First-principles data

Task: estimate the PBE+D3(BJ) result for Bi4AsSe4Br [C2/m].
Answer: average volume per atom 28.4 Å³/atom

Task: estimate the PBE+D3(BJ) result for a sheet of Tl2O [R-3m] (4 layers).
Answer: EA 3.79 eV

Task: estimate the rev-vdW-DF2 result for In substituting for Pb (site 1 of 3) in Sn2Pb3SSe4 [Cm] (16.7% In).
Answer: theoretical energy of the lowest unoccupied state relative to the highest occupied state 0.000 eV

Task: estimate the HSE06 result for the (010) face of CdMg2O4Zn [Cm, #8] (6.7 Å thick film).
Answer: EA 3.56 eV